crystal & space group & case & theory & remark & ionization potential (IP) [eV] & experiment \\
\hline
tetragonal RbLiBr$_2$ & No. 129 & (100) facet, film 10.0 angstroms in thickness & r²SCAN & - & 6.52 & - \\
tetragonal Cs$_2$PtH$_4$ & No. 136 & (100) facet, film 12.2 angstroms in thickness & GGA-PBEsol & - & 4.34 & - \\
Hg2SeTe & Pmn21 & (100) surface, 9.0 Å film & LAK & - & 5.25 & - \\
monoclinic barium stannate & No. 15 & (001) facet, film 11.0 angstroms in thickness & GGA-PBEsol & - & 4.66 & BaSnO3 (Pm-3m): ionisation energy = 7.01 eV \\
copper sulfate & - & N$_{\mathrm{O}}$ (1-fold site) in a sheet, sublattice concentration 1/16 & HSE & not the ground state; doubtful & 8.94 & - \\
rhombohedral CuBiS$_2$ & No. 166 & (11$\bar{2}$0) facet, film 4.2 angstroms in thickness & HLE16 & - & 6.51 & - \\
Ga4GeSb2Te & I-42m & (100) surface, 6.0 Å film & GGA-PBEsol & - & 4.67 & - \\
CsYMnBr6 & P312 & (11-20) surface, 10.5 Å film & r2SCAN+rVV10 & - & 6.26 & - \\
Sn4PtS8Se2 & Cm & sheet, 1 layer & rVV10 & - & 6.27 & - \\
Al2AsSb & Pmc21 & (010) surface, 21.7 Å film & r²SCAN & - & 5.01 & - \\
LuBiO3 & Pnma & (100) surface, 12.2 Å film & GAM & - & 5.40 & - \\
monoclinic BeTlCl$_3$ & No. 12 & (110) facet, film 20.4 angstroms in thickness & r2SCAN+rVV10 & - & 7.13 & - \\